When lanthanum gallium germanide (LaGa2Ge2) in I4/mmm, no. 139 is calculated with DFT-PBEsol, the formation energy is -0.45 eV/atom.
When intermetallic Cu6ZnAl in P-6m2, no. 187 is calculated with DFT-r2SCAN, the formation energy is -0.14 eV/atom.
We ran PET-OMat-S (machine-learned potential) on Ag2Rh3Zn in P4/mmm and found that its formation energy is 0.14 eV/atom.
We ran r2SCAN+D3(BJ) on SbSI in C2/m, no. 12 and found that its formation energy is -0.53 eV/atom. In experiments on SbSI (phase not stated), the formation enthalpy is -25.4 kcal/mol (vapour pressure measurement).
We ran DFT-HSE06 on lead cadmium zinc selenide (PbCdZn6Se8) in P-42m, no. 111 and found that its formation energy is -0.74 eV/atom.
We ran rVV10 on Zr2S3Te in P3m1, no. 156 and found that its formation energy is -1.47 eV/atom.
We ran MS2 on molybdenum silicide (Mo2Si) in P-3m1, no. 164 and found that its formation energy is 0.03 eV/atom.
When SrScAgS3 in Cmcm is calculated with BLYP, the formation energy is -1.67 eV/atom.
We ran MACE-MPA-0 (machine-learned potential) on lanthanum tin selenide (La4SnSe3) in I4/mmm, no. 139 and found that its formation energy is -1.71 eV/atom.
We ran DFT-PBEsol on Na3NbS2Se2 in Fmm2, no. 42 and found that its formation energy is -1.01 eV/atom.
When KTlH2Cl4 in I422, no. 97 is calculated with DFT-r2SCAN, the formation energy is -1.17 eV/atom.
When As2SSe2 in R-3m, no. 166 is calculated with DFT-r2SCAN (remark: doubtful: it includes the strain energy of another functional's geometry), the formation energy is -0.09 eV/atom.
We ran mBEEF on Al4PAsSb2 in R3m, no. 160 and found that its formation energy is -0.43 eV/atom.
When NbWSe2Te2 in P3m1, no. 156 is calculated with DFT-PBEsol (remark: doubtful: it includes the strain energy of another functional's geometry), the formation energy is -0.42 eV/atom.
We ran BLYP on MoPt2Ni in P4/mmm (remark: doubtful: it includes the strain energy of another functional's geometry) and found that its formation energy is -0.03 eV/atom.
When barium lutetium oxide (BaLu2O4) in Cmcm, no. 63 is calculated with DFT (LDA) (remark: doubtful: it includes the strain energy of another functional's geometry), the formation energy is -3.63 eV/atom.